Hf3 Mg1 N4 (Pm-3m, cubic)
functional: OFR2
electronic density of states near the Fermi level (within about 0.2 eV): 0.152 states/eV per atom

GaIn2P3 (Imm2)
functional: PBEsol
calculated VBM–CBM gap: 0.81 eV